Calculated properties

| formula | symmetry | case | theory | result |
|---|---|---|---|---|
| HgZrV₂O₈ | I4̄, tetragonal | temperature: 300 | Boltzmann equation in PET-OMat (on a structure that the potential relaxed and DFT didn't) | Λ50 at 300 K (phonon BTE, MLIP) 4.0 nm |
| CeNiGe | F4̄3m, cubic | temperature: 300 | Boltzmann equation in PET-OMat (on a structure that the potential relaxed and DFT didn't) | Λ50 at 300 K (phonon BTE, MLIP) 8.6 nm |
| RbNa₂Cu₃P₂ | R3̄m, rhombohedral | temperature: 300 | Boltzmann equation in PET-MAD (on a structure that the potential relaxed and DFT didn't) | Λ50 at 300 K (phonon BTE, MLIP) 13.2 nm |
| HfSe₂ | R3̄m, rhombohedral | temperature: 300 | Boltzmann equation in PET-OMAD (on a structure that the potential relaxed and DFT didn't) | Λ50 at 300 K (phonon BTE, MLIP) 57.3 nm |
| RhAsTe | P2₁3, cubic | temperature: 300, grain: 50 | Boltzmann equation in PET-MAD (on a structure that the potential relaxed and DFT didn't) | Λ50 at 300 K (phonon BTE, MLIP) 82.5 nm; mean LTC in 50 nm grains at 300 K from Boltzmann transport calculations using a machine-learned force field 7.5 W/mK |
| half-Heusler YNiBi | - | temperature: 300 | Boltzmann equation in PET-MAD (on a structure that the potential relaxed and DFT didn't) | Λ50 at 300 K (phonon BTE, MLIP) 37.0 nm |
| Na₃InO₂F₂ | R3̄m, rhombohedral | temperature: 300 | Boltzmann equation in PET-MAD (on a structure that the potential relaxed and DFT didn't) | Λ50 at 300 K (phonon BTE, MLIP) 12.6 nm |
| BiGaAlTe₂ | P3m1, trigonal | temperature: 300 | Boltzmann equation in PET-MAD (on a structure that the potential relaxed and DFT didn't) | Λ50 at 300 K (phonon BTE, MLIP) 48.3 nm |